Calculated properties

Crystal & Symmetry & Case & Method & Result & measured \\
\hline
arsenic triiodide (AsI$_{3}$) & R$\bar{3}$ & - & r2SCAN+D3(BJ) & lowest zone-centre optic mode frequency (negative when imaginary) 40.05 1/cm & - \\
NaLaTi2O6 & Fm-3m & - & MACE-MPA-0 (machine-learned potential) & lowest zone-centre optic mode frequency (negative when imaginary) -178.3 1/cm & - \\
Ta6CN2 & P312 & - & PET-OMAD-S (machine-learned potential) & lowest zone-centre optic mode frequency (negative when imaginary) 103.1 1/cm & - \\
zinc-blende GaN & F-43m & +0.75% uniaxial strain along [111] & DFT (PBE) & lowest zone-centre optic mode frequency (negative when imaginary) 505.1 1/cm; ε$_{∞}$ (isotropic average) 6.178; orientationally averaged refractive index in the long-wavelength limit 2.486 & unstrained GaN (zinc blende, F-43m): electronic permittivity = 5.35 (single crystal, 300 K); unstrained GaN (zincblende, F-43m): refractive index = 2.5 (at 413 nm) \\